{"formula": "Cl5 K2 Mo1 O1", "sg": "I4mm, no. 107", "xc": "revTPSS", "remark": "doubtful: it includes the strain energy of another functional's geometry", "E_f [eV/atom]": -1.6}
{"formula": "Ag1 Bi1 Sr2", "sg": "P4/mmm, no. 123", "case": "input structure: variant 1 in space group P4/mmm", "xc": "rSCAN", "remark": "doubtful: it includes the strain energy of another functional's geometry", "E_f [eV/atom]": -0.6}
{"formula": "ZrAlFe2Ir2Ga2", "sg": "P-4m2", "xc": "MACE-MPA-0 (machine-learned potential)", "E_f [eV/atom]": -0.4}
{"formula": "Mo4 Ta1 W5", "sg": "P4/mmm, no. 123", "xc": "r²SCAN-L", "remark": "doubtful: it includes the strain energy of another functional's geometry", "E_f [eV/atom]": 0.0}
{"formula": "Cu2 Sn1 Te3", "sg": "Imm2, no. 44", "experimental value": "Cu2 Sn1 Te3 (phase not stated): formation enthalpy -118.7 kJ/mol (298 K, EMF)", "xc": "DFT (PBEsol)", "E_f [eV/atom]": -0.1}
{"formula": "Ca1 Cl6 K1 Na1 Sr1", "sg": "R3, no. 146", "xc": "rMS-RPBEl", "remark": "doubtful: it includes the strain energy of another functional's geometry", "E_f [eV/atom]": -2.2}
{"formula": "Rh4CuNiAl6", "sg": "C2/m", "xc": "DFT (PBEsol)", "E_f [eV/atom]": -0.9}
{"formula": "C5H10N10S2", "sg": "P-1", "xc": "rVV10", "E_f [eV/atom]": 0.2}
{"formula": "MgTl2P2", "sg": "P63/mmc", "xc": "PBEsol+D3(BJ)", "E_f [eV/atom]": -0.1}
{"formula": "Al2 Ti1 W5", "sg": "P-4m2, no. 115", "xc": "r2SCAN meta-GGA", "E_f [eV/atom]": -0.1}
{"formula": "O8 Pd4 Sr1", "sg": "R-3m, no. 166", "xc": "HSE06 hybrid DFT", "E_f [eV/atom]": -0.6}
{"formula": "Pb1 Rh2 Sn3", "sg": "Fmm2, no. 42", "xc": "r2SCAN meta-GGA", "E_f [eV/atom]": -0.3}